First-principles data

compound  symmetry  system  functional  remark  result
PbSn2P2Se6  No. 147  -  GGA-PBEsol  -  shear modulus (Hill average) 9.97 GPa; Young's modulus (Hill average) 27.52 GPa; elastic constant C11 51.57 GPa; elastic constant C12 34.80 GPa; elastic constant C13 27.73 GPa; elastic constant C33 60.00 GPa
CoReSi  No. 189  -  MACE-MPA-0 (machine-learned potential)  -  volume 12.1 Å³/atom
AgScFr2Cl6  No. 139  O_Cl, 1 of 18 replaced  r2SCAN0  doubtful: the cell isn't fully relaxed  theoretical widest gap near the Fermi level 3.485 eV; theoretical gap between filled and empty levels 2.009 eV; net spin moment of the cell 1 μB; largest spin moment on one atom 0.466 μB
InY3N2  No. 194  neutral Y_i, 36-site supercell  HSE06 hybrid DFT  -  density of states within about 0.4 eV of the Fermi level 0.235 states/eV per atom